Calculated properties

crystal  space group  system  theory  result
Hf6CN5  C2/m  dilute Po solute  r2SCAN  ΔH_sol(Po on Hf site) 7.39 eV; E_sol(Po_Hf) at the solubility limit 7.39 eV; misfit volume of substitutional polonium on the hafnium sublattice 8.0 Å^3
yttrium fluoroselenide  P6₃/mmc  -  r2SCAN  formation energy per atom -3.18 eV atom⁻¹
ilmenite-type ZnGeO3  R-3  -  HSE06  electron complexity factor (HSE06) 1; HSE06 conduction-band effective mass in the light-mass direction 0.27 m_0; maximum eigenvalue of the electron effective mass tensor at the HSE06 level 0.28 m_0; assured Fermi surface complexity factor for electrons from HSE06 1; assured electron density-of-states effective mass (HSE06) 0.27 m_0; minimum vertical separation between the two lowest conduction bands near the CBM (HSE06, up to 5 eV) 3.80 eV
Zn₄TeSe₃  Pmm2  -  r²SCAN+rVV10  ionisation energy of a hydrogen-like donor 18.7 meV; effective Bohr radius of a hydrogenic donor 39.6 Å; static relative permittivity ε_r screening a point charge 9.7